DFT results

[mBEEF] IrMnO4 (P2/m, no. 10) (remark: doubtful): mean density of states in a window of roughly ±0.2 eV centred on E_F = 0.363 states/eV per atom, spin polarization near the Fermi level = 58.16 %, maximum site-projected spin moment = 3.003 μ_B
[HSEsol] Co5Ni (Cmmm), +1.6% uniaxial strain along [100]: mean density of states in a window of roughly ±0.2 eV centred on E_F = 0.330 states/eV per atom, spin polarization near the Fermi level = -42.30 %, maximum site-projected spin moment = 2.075 μ_B, strain energy per atom = 0.899 meV/atom, uniaxial normal stress (compression negative) = 1.806 GPa
[r2SCAN-L] InGaAl2Sb4 (P222), +2.25% shear strain between [010] and [100]: mean density of states in a window of roughly ±0.2 eV centred on E_F = 0.369 states/eV per atom
[TASK] PdFeLaSb2 (P4/nmm, no. 129): mean density of states in a window of roughly ±0.2 eV centred on E_F = 0.690 states/eV per atom
[DFT-r2SCAN] Mo4TaZr (Cmmm, no. 65), +2.4% shear deformation between [010] and [001]: mean density of states in a window of roughly ±0.2 eV centred on E_F = 0.515 states/eV per atom, strain energy per atom = 2.564 meV/atom, shear component of the stress tensor = 1.977 GPa
[OFR2] AuNi4Ti (F-43m, no. 216), at 2.5 GPa: mean density of states in a window of roughly ±0.2 eV centred on E_F = 0.625 states/eV per atom
[DFT (LDA)] Al5Co (P4/mmm, no. 123): mean density of states in a window of roughly ±0.2 eV centred on E_F = 0.417 states/eV per atom
[vdW-DF2] Sn2C5Si (Pmm2, no. 25): mean density of states in a window of roughly ±0.2 eV centred on E_F = 0.304 states/eV per atom
[DFT (LDA)] MnCoNbSi2 (I-4m2), on the lattice of MnCoZrSi2: mean density of states in a window of roughly ±0.2 eV centred on E_F = 0.950 states/eV per atom, maximum site-projected spin moment = 0.000 μ_B
[PBEsol+SOC] Pd2Ir (I4/mmm, no. 139), at 12 GPa: mean density of states in a window of roughly ±0.2 eV centred on E_F = 1.603 states/eV per atom, average band velocity magnitude at E_F = 3.037 10⁵ m/s
[AM05] Al3Rh2Ru (P4/mmm, no. 123) (remark: doubtful): mean density of states in a window of roughly ±0.2 eV centred on E_F = 0.290 states/eV per atom
[r2SCAN-L] bcc silver, at 10 GPa: mean density of states in a window of roughly ±0.2 eV centred on E_F = 0.272 states/eV per atom, average band velocity magnitude at E_F = 14.06 10⁵ m/s